First-principles data

Task: estimate the GGA-PBEsol result for a (110) film of EuIn4 (about 9 Å thick).
Answer: unit-cell edge length a 6.373 Å, b 9.894 Å, average nearest-neighbor distance 2.998 Å and vertical distance between the top and bottom atoms 8.175 Å